{"compound": "OH adsorbed on Pt(111)-(2×2)-O with 0.25 ML O in fcc hollows", "system": "coverage 0.94 per nm², intact", "method": "rev-vdW-DF2", "shortest bond from adsorbate O to surface Pt [Å]": 1.99}